ErS (erbium monosulfide) (Fm-3m)
functional: DFT-PBE
remark: not the ground state
net spin moment: 1.12 μ_B/atom